Computed values

crystal, space group, functional, result
NbRuZn₄, "F4̄3m, no. 216", DFT-r2SCAN, colour CIELAB (L*) 81; colour CIELAB (a*) 0.00; colour CIELAB (b*) 2; colour CIELAB (C*) 2
Y6MnSn2S14, P3, DFT-r2SCAN, gap slope with pressure 8.1 meV/GPa; calculated gap slope with log volume -0.52 eV; calculated least direct gap slope with log volume -0.49 eV; log moment slope with log volume 0.01; hydrostatic bulk modulus 64.2 GPa